Computed values

We ran AFQMC on cohesion (against r2SCAN+rVV10) on InGaAs2 (I-42d) and found that its AFQMC correction to the cohesive energy is -0.10 eV/atom.
When Li2BaI4 (I422) is calculated with AFQMC on cohesion (against r2SCAN), the AFQMC correction to the cohesive energy is 0.13 eV/atom.
We ran AFQMC on cohesion (against r2SCAN) on Al2ZrO5 (Pmmn) and found that its AFQMC correction to the cohesive energy is 0.02 eV/atom.
When tetragonal As2SiSr (I-42d, tetragonal) is calculated with AFQMC on cohesion (against r2SCAN), the AFQMC correction to the cohesive energy is -0.03 eV/atom.
We ran AFQMC on cohesion (against r2SCAN) on orthorhombic AsMg2N3 (Cmc21, orthorhombic) and found that its AFQMC correction to the cohesive energy is 0.04 eV/atom.
We ran AFQMC on cohesion (against r2SCAN) on Y2O2(CN2) (Fmmm) and found that its AFQMC correction to the cohesive energy is 0.01 eV/atom.
We ran AFQMC on cohesion (against r2SCAN) on tetragonal Be2O4Si (I-42d, tetragonal) and found that its AFQMC correction to the cohesive energy is -0.04 eV/atom.
When rhombohedral Al2MgSe4 (R-3m, rhombohedral) is calculated with AFQMC on cohesion (against r2SCAN+rVV10), the AFQMC correction to the cohesive energy is -0.06 eV/atom.
When monoclinic Ba2C3 (C2/m, monoclinic) is calculated with AFQMC on cohesion (against r2SCAN), the AFQMC correction to the cohesive energy is -0.18 eV/atom.
We ran AFQMC on cohesion (against r2SCAN) on gamma-Si3N4 (Fd-3m) and found that its AFQMC correction to the cohesive energy is 0.11 eV/atom.
We ran AFQMC on cohesion (against r2SCAN+rVV10) on defect chalcopyrite Ga2Te4Zn and found that its AFQMC correction to the cohesive energy is -0.12 eV/atom.
When rhombohedral Ge2O7Si2Sr (R-3, rhombohedral) is calculated with AFQMC on cohesion (against r2SCAN), the AFQMC correction to the cohesive energy is 0.00 eV/atom.
When Be3Zn3P4 (Pm) is calculated with AFQMC on cohesion (against r2SCAN), the AFQMC correction to the cohesive energy is -0.07 eV/atom.
When tetragonal Be3O4Zn (I-42m, tetragonal) is calculated with AFQMC on cohesion (against r2SCAN), the AFQMC correction to the cohesive energy is -0.09 eV/atom.
We ran AFQMC on cohesion (against r2SCAN) on orthorhombic AlBe2NO2 (Cmc21, orthorhombic) and found that its AFQMC correction to the cohesive energy is -0.06 eV/atom.
When hexagonal Be3P2 (P63/mmc, hexagonal) is calculated with AFQMC on cohesion (against r2SCAN), the AFQMC correction to the cohesive energy is -0.17 eV/atom.
We ran AFQMC on cohesion (against r2SCAN) on rhombohedral AlBe2LiO4 (R-3m, rhombohedral) and found that its AFQMC correction to the cohesive energy is -0.03 eV/atom.
We ran AFQMC on cohesion (against r2SCAN+rVV10) on orthorhombic Ca2S4Zr (Cmmm, orthorhombic) and found that its AFQMC correction to the cohesive energy is -0.15 eV/atom.
When NaLiMg3S4 (P3m1) is calculated with AFQMC on cohesion (against r2SCAN+rVV10), the AFQMC correction to the cohesive energy is -0.07 eV/atom.
We ran AFQMC on cohesion (against r2SCAN+rVV10) on tetragonal AsFMgSr (P4/nmm, tetragonal) and found that its AFQMC correction to the cohesive energy is -0.24 eV/atom.
We ran AFQMC on cohesion (against r2SCAN+rVV10) on tetragonal Mg2Se4Si (I-4, tetragonal) and found that its AFQMC correction to the cohesive energy is -0.09 eV/atom.
We ran AFQMC on cohesion (against r2SCAN) on tetragonal Be2Li3MgP3 (I4mm, tetragonal) and found that its AFQMC correction to the cohesive energy is 0.00 eV/atom.
When cubic Cs4SiTe4 (P-43m, cubic) is calculated with AFQMC on cohesion (against r2SCAN), the AFQMC correction to the cohesive energy is 0.06 eV/atom.
When monoclinic Be4CaMgP4 (P2/m, monoclinic) is calculated with AFQMC on cohesion (against r2SCAN), the AFQMC correction to the cohesive energy is -0.08 eV/atom.